We ran LDA on a 2D sheet of SeTeV (using the MoSeTe cell parameters) and found that its largest on-site spin moment is 0.574 μ_B.
We ran r²SCAN on GaGdMg [P-62m] and found that its largest on-site spin moment is 7.093 μ_B.
When Cl2Co [C2/m] (using the FeCl2 cell parameters) is calculated with LDA, the largest on-site spin moment is 2.330 μ_B. Measurements on unstrained Cl2Co (rhombohedral, R-3m) find an ordered moment of 3.1 μB (for Co, neutron diffraction).
When Ca4Co2O7 [Cmce] is calculated with PBE+U, the largest on-site spin moment is 2.990 μ_B.